DFT results

formula  method  separation work [J/m2]  shortest interfacial contact distance [Å]  Φ(film) − Φ(substrate) [eV]
Cu6Sn5(110) (C2/c)/YCu5(10-10) (P6/mmm) junction  r2SCAN+rVV10  2.54  2.34  0.07